- monoclinic C12H14N4O2 [P21/c], P = 4.5 GPa: HSE06+D3 electron effective mass 1.82 electron masses
- trigonal Cd2Pb3SnS6 [P3m1]: DFT (PBEsol) (remark: doubtful) electron effective mass 0.25 electron masses
- tetragonal Ba3ZnP2O [P4/mmm], P = 1.5 GPa: HLE17 (remark: doubtful) electron effective mass 0.74 electron masses
- orthorhombic PbHg2STe2 [Imm2], using the PbCd2STe2 cell parameters: DFT (PBEsol) (remark: doubtful) electron effective mass 0.19 electron masses
- Ba4Hf3O10 [I4/mmm]: r2SCAN meta-GGA electron effective mass 0.51 electron masses
- rhombohedral MgZnSe2 [R3m]: r2SCAN meta-GGA electron effective mass 0.16 electron masses
- trigonal Mg2Zn4S5Te [P3]: GLLB-SC electron effective mass 0.20 electron masses
- trigonal In2Al4As5Sb [P3m1]: HSE06 hybrid DFT electron effective mass 0.11 electron masses
- cubic lanthanum zirconium oxide [Fd-3m], +2% (001) biaxial strain, out-of-plane dimension fixed: r2SCAN meta-GGA (remark: doubtful) electron effective mass 1.08 electron masses
- monoclinic MgZnO2 [C2/m], (001)-plane biaxial strain: +1.5%: r2SCAN meta-GGA electron effective mass 0.29 electron masses
- trigonal Hg3Zn5S7Se [P3m1]: DFT (PBEsol) electron effective mass 0.08 electron masses
- tetragonal Cu5FCl4 [I4/mmm]: GFN1-xTB (tight binding) electron effective mass 0.41 electron masses
- monoclinic MgBi2O4 [C2/m], P = 4.5 GPa: DFT (PBEsol) electron effective mass 0.75 electron masses
- monoclinic Al2Se3S2 [Cm], +2% strain applied along the [010] axis: r2SCAN meta-GGA electron effective mass 0.68 electron masses
- cubic LiCaH3 [Pm-3m]: DFT (PBEsol) electron effective mass 0.46 electron masses
- orthorhombic Be2CuScTe4 [Ama2]: MVS electron effective mass 1.12 electron masses
- tetragonal Be2Cd3SSe4 [I-4m2], (001)-plane biaxial strain: -3%: DFT (PBEsol) electron effective mass 0.11 electron masses
- monoclinic Sr2AgAuO4 [C2/m]: r2SCAN meta-GGA electron effective mass 1.31 electron masses
- triclinic C5H3IN2O2 [P1], P = 4 GPa: vdW-DF-cx (remark: doubtful) electron effective mass 2.17 electron masses
- monoclinic MgPb3S4 [C2/m], (001)-plane biaxial strain: +2%: r2SCAN meta-GGA electron effective mass 0.28 electron masses
- triclinic C3H7PO2 [P-1], P = 2 GPa: AK13 electron effective mass 4.15 electron masses
- tetragonal Ag3NbO4 [I-42m]: DFT (PBEsol) (remark: doubtful: the gap is so narrow that the bands may be inverted) electron effective mass 0.52 electron masses
- monoclinic C14H24Sn2 [C2/m]: MVS (remark: doubtful) electron effective mass 2.68 electron masses
- tetragonal Sr4MgS5 [I4/mmm]: r2SCAN meta-GGA electron effective mass 0.45 electron masses